When gaseous CrF5 (name: chromium pentafluoride) is calculated with ωB97X-D3(BJ), the stockholder (Hirshfeld) charge on Cr is 0.92 e, the least positive fluorine partial atomic charge (Hirshfeld) is -0.23 e, the most positive stockholder (Hirshfeld) charge of any F atom is -0.14 e, the Hirshfeld spin population ρ_spin(Cr) is 0.93, the lowest Hirshfeld spin population (N_α − N_β) on one F atom is -0.03 and the maximum Hirshfeld spin population ρ_s(F) is 0.04.
When the O-transfer step from adsorbed MoOBr to the Mo(110) surface, MoOBr* → MoBr* + O* is calculated with optB88-vdW//rev-vdW-DF2 (remark: this method puts whole depositions too far uphill), the reaction energy with each species adsorbed separately is -0.06 eV.
When a Pca2_1 ZrO2 (110) slab in vacuum (4 cation layers) (c as the polar axis, unpassivated) is calculated with HSE06 on r²SCAN+rVV10 geometries (remark: this method missed its lab check; the k-mesh can miss a band edge), the ionization energy from the bulk VBM averaged over both surfaces is 6.81 eV.
We ran HSE06 ΔSCF on r²SCAN geometries on an O atom (neighbours Ga at 1.87 Å (which has 4 O), Ga at 1.91 Å (4 O), Ga at 1.94 Å (4 O); 2.06 Å from the defect) at an O vacancy (charge +2; the missing O was bonded to 3 Ga; nearest metals Ga at 1.9 Å, Ga at 2.0 Å, Ga at 2.1 Å, Ga at 2.7 Å and Ga at 2.9 Å) in Ga2O3 in the amorphous phase (remark: not checked against measurements; a learned potential made the glass; without the cell's charged background, about 0.2 eV higher per unit of positive charge) and found that its O 1s chemical shift in binding energy, referenced to the average of all O sites in the defect-free film is 0.83 eV.
When the 24 Zn atoms in amorphous InGaZnO4 (cooled at 270 K/ps) (defect-free, quenched sample 3) is calculated with DFT (r2SCAN) (remark: not checked against measurements; a learned potential made the glass), the mean Zn 1s core-level binding-energy shift in the initial-state approximation for the 18 sites bonded to 4 O, with respect to the mean of all Zn sites is 0.04 eV and the mean Zn 1s core-level binding-energy shift in the initial-state approximation for the 5 sites bonded to 5 O, with respect to the mean of all Zn sites is -0.20 eV.
We ran DFT (PBEsol) on wurtzite AlN with Yb on 25% of the cation sites (stress-free, one quasi-random Al36Yb12N48 cell, uniform polarization reversal through the layered hexagonal structure) (remark: the same calculation in r2SCAN+rVV10 missed its lab check; real films switch at far lower fields) and found that its E_c,int from the path's maximum slope, forward direction is 20.4 MV/cm and its intrinsic coercive field from max. dE/dP along the path, backward switching is 18.7 MV/cm.
We ran PBEsol (partly with r²SCAN force constants) + T-matrix and Boltzmann transport on a Cu_Mg center in B1 MgO (q = -1, n_def = 1 × 10²⁰ cm⁻³, no scattering by free carriers) (remark: the same calculation in r2SCAN missed its lab check on dopants that give free carriers; the defect's scattering is probably a little low) and found that its reduction in lattice thermal conductivity at 300 K is 20 % and its defect-induced thermal resistivity at 300 K is 4.6 m K/kW.
We ran r²SCAN+rVV10//rev-vdW-DF2 on the reaction AlH3Br* → AlH2Br* + H* on W(110) (remark: the same calculation in rev-vdW-DF2 missed its lab check) and found that its E_TS − E_IS, with the adsorbed reactant as initial state is 0.03 eV.